Q: What does rev-vdW-DF2 give for the reaction Al(Me-amd)Cl* → AlCl* + Me-amd* on Al-terminated Ni2Al3(10-11) (Me-amd: N,N'-dimethylacetamidinate) (remark: this method puts whole depositions too far uphill)?
A: The ΔEr (each adsorbed species calculated separately) is 0.08 eV.

Q: What does r²SCAN+rVV10 give for the band of the symmetric C-H stretch of CH3 bonded to N (2 modes per cell) at the reacting site before the step (O)2Hf(NEtMe)2* + H2O → (O)2Hf(NEtMe)(OH)* + HNEtMe (earlier: Hf(NEtMe)4 binds at O-H and loses NEtMe as HNEtMe, then the grafted group loses NEtMe as HNEtMe to another O-H) on amorphous SiO₂ slab bearing 4.1 OH per square nanometer of surface (simulation cell of 1.5 nm²) (remark: one small patch, and a learned potential made the glass)?
A: The average length of the stretching bonds is 1.100 Å and the axial component of the bond's Cartesian interatomic force constant is 27.8 eV/Å².

Task: estimate the ωB97M-V with measured sublimation enthalpies result for the reaction Ru(EtCp)(dmpd)(g) + 29/3 O3(g) → Ru(s) + 14 CO2(g) + 9 H2(g) + H2O(g) (dmpd: 2,4-dimethylpentadienyl) (remark: this method missed its lab check).
Answer: ΔH_rxn(298 K) -77.92 eV

Q: What does r²SCAN ΔSCF on HSE06 geometries give for a Si atom (bonded to 1 O at 1.64 Å and 3 Si at 2.35 to 2.41 Å; bonded to the added O; 1.3 Å into the Si from the interface) at a Si dangling bond (backed by three Si) with added OH (charge 0; 0.1 Å into the Si from the interface) in a stack of SiO₂/Si(001) structure after nitridation (remark: atoms' shifts narrowly missed their lab check; one small model of the interface; the frozen core made Si's shifts 12% too large in test molecules)?
A: The Si 2p core-level shift relative to the same atom in the defect-free structure is 0.64 eV.

Q: What does DD-PBE0 on HSE06 geometries give for a Ru substitutional on Zr in m-zirconia (charge -1, spin 1/2, about C1 symmetry, nucleus: Ru with 6 O at 1.99 to 2.23 Å, part of the defect and with the most spin) (remark: not checked against measurements; the sign means little, as η is near 1)?
A: The quadrupolar coupling constant of ruthenium-101 is 138 MHz.

Task: estimate the HSE06 ΔSCF on r²SCAN geometries result for the nearest metal to an H on metal at an O vacancy holding one H (charge +1) in a-InZnO (In:Zn = 1:1) (remark: not checked against measurements; a learned potential made the glass; without the cell's charged background, about 0.2 eV higher per unit of positive charge; some sites include a lasting rearrangement of the glass).
Answer: avg. ΔBE(In 3d) (7 In sites, vs. mean In BE of the defect-free film) 0.12 eV, minimum In 3d core-level binding-energy shift over 7 In sites (relative to the In mean in the defect-free film) -0.16 eV, ΔBE(In 3d) relative to the In mean in the defect-free film (max of 7 In sites) 0.65 eV, average In 3d BE shift for the 4 sites with 4 O and 1 H nearest neighbors (vs. the In mean in the defect-free film) 0.30 eV and average In 3d BE shift for the 3 sites with 5 O and 1 H nearest neighbors (vs. the In mean in the defect-free film) -0.11 eV

Q: What does HISS give for Ge_Hf point defect close to the interface of amorphous HfO₂ on amorphous SiO₂ (site in the amorphous HfO₂ film, 0.1 Å off interface 2, CN = 7 (O)) (remark: one site in one model; includes a wider rearrangement of the stack; not converged with the cell's size; the same calculation in HSE06 missed its lab check)?
A: The effective U for charge state -1 is -1.20 eV.

Task: estimate the TASK result for H interstitial close to the Si(001)/Si₂N₂O interface (0.5 Å deep in the Si from interface 1, bonds to 1 Si at charge +1 vs. 1 Si at charge -1) (remark: one site in one model; includes a wider rearrangement of the stack; not converged with the cell's size; the same calculation in HSE06 missed its lab check).
Answer: Fermi energy relative to the Si VBM at which charge states +1 and -1 are equally stable 0.44 eV